First-principles data

| crystal | symmetry | case | theory | remark | result |
|---|---|---|---|---|---|
| Ag1 Ba1 F1 Te1 | P4/nmm | Ag monovacancy (V_Ag) | HSE06 | - | (-/0) defect level above the top of the valence band 0.07 eV; (-/0) defect level below the bottom of the conduction band 2.45 eV |
| wurtsalt ZnZrN₂ | - | Nb-for-Zr substitution (Nb_Zr) | DD-RSH-CAM | further charges may be stable | (0/+) defect level above the top of the valence band 2.40 eV; (0/+) defect level below the bottom of the conduction band 0.99 eV; (-/0) defect level above the top of the valence band 2.79 eV; (-/0) defect level below the bottom of the conduction band 0.60 eV |
| Ga4 Hg1 Sb4 Te1 | R3m | F-for-Te substitution (F_Te) | r2SCAN+rVV10 with HSE06 band edges | - | (-/+) defect level above the top of the valence band 0.16 eV; (-/+) defect level below the bottom of the conduction band 0.41 eV |
| rutile SnO₂ | P4₂/mnm | Ca-for-Sn substitution (Ca_Sn) | DD-RSH-CAM | - | (2-/-) defect level above the top of the valence band 2.47 eV; (2-/-) defect level below the bottom of the conduction band 1.68 eV |